Simulation summary

* TiW4 (I4/m), (101) surface, slab thickness = 8.6 Å: HSE06 (remark: doubtful: it includes the strain energy of another functional's geometry) surface energy 3.76 J/m²
* Fe6PtPdNi2 (P4mm), (110) surface, slab thickness = 3.7 Å: HSEsol (remark: doubtful: it includes the strain energy of another functional's geometry) surface energy 2.19 J/m²
* Mo2RhNi (I4/mmm), (100) surface, slab thickness = 5.6 Å: r²SCAN surface energy 2.95 J/m²
* LaSO (Cmce), (110) surface, slab thickness = 5.4 Å: MACE-MPA-0 (machine-learned potential) surface energy 0.89 J/m²
* Pb4SnSSe4 (C2/m), (010) surface, slab thickness = 4.3 Å: revTPSS (remark: doubtful: it includes the strain energy of another functional's geometry) surface energy 0.23 J/m²
* CuHgSI (Pna21), (010) surface, 8.3 Å film: HISS (remark: doubtful: it includes the strain energy of another functional's geometry) surface energy 0.26 J/m²
* Zr2ZnIn (Pmmm), (110) surface, slab thickness = 9.9 Å: PBEsol surface energy 1.58 J/m²
* MgLa2Al (P4/mmm), (110) surface, slab thickness = 8.0 Å: r²SCAN surface energy 0.86 J/m²
* Rh3Ni (I4/mmm), (100) surface, 3.7 Å film: optPBE-vdW (remark: doubtful: it includes the strain energy of another functional's geometry) surface energy 2.39 J/m²
* ZrTaC2 (P4/nmm), (100) surface, slab thickness = 9.6 Å: r²SCAN+SOC surface energy 3.32 J/m²
* TaPt5 (Cmmm), (010) surface, slab thickness = 11.8 Å: HSE06 (remark: doubtful: it includes the strain energy of another functional's geometry) surface energy 1.64 J/m²
* AgCu2PSe4 (I-42m), (100) surface, slab thickness = 8.6 Å: r²SCAN surface energy 0.44 J/m²
* Co3AgCu2 (P3m1), (11-20) surface, 5.1 Å film: PBEsol surface energy 1.93 J/m²
* MgNi2Al (P4/mmm), (110) surface, 6.1 Å film: r²SCAN surface energy 1.60 J/m²
* MgTl2Cl4 (C2/m), (010) surface, slab thickness = 9.5 Å: PET-MAD-S 1.6 (machine-learned potential) surface energy 0.23 J/m²
* Mg5AgIn4 (P4/mmm), (110) surface, slab thickness = 9.2 Å: LDA (remark: doubtful: it includes the strain energy of another functional's geometry) surface energy 0.85 J/m²
* Y6Al2N (Fm-3m), (111) surface, slab thickness = 5.5 Å: PET-MAD-S 1.6 (machine-learned potential) surface energy 1.09 J/m²
* Tl2ZrBr6 (C2/m), (110) surface, slab thickness = 11.9 Å: PBEsol (remark: doubtful: the cells may differ in a second way, such as a distortion that only some of them made, so their differences needn't come from the stated change) surface energy 0.02 J/m²
* Nb4Au (C2/m), (001) surface, 16.2 Å film: PBEsol surface energy 2.40 J/m²
* RbNaPb2As2 (P3m1), (11-20) surface, slab thickness = 4.3 Å: HSE06 surface energy 0.30 J/m²
* BeHgZn3Te5 (Imm2), (100) surface, slab thickness = 4.3 Å: PBEsol surface energy 0.26 J/m²
* HfMoSi4 (P4/mmm), (101) surface, slab thickness = 12.0 Å: WC (remark: doubtful: it includes the strain energy of another functional's geometry) surface energy 2.07 J/m²
* Sn3AsTe2 (C2/m), (001) surface, slab thickness = 6.6 Å: vdW-DF3-opt1 (remark: doubtful: it includes the strain energy of another functional's geometry) surface energy 0.43 J/m²
* CrMn2C (Cmcm), (110) surface, slab thickness = 7.6 Å: MACE-MPA-0 (machine-learned potential) surface energy 3.09 J/m²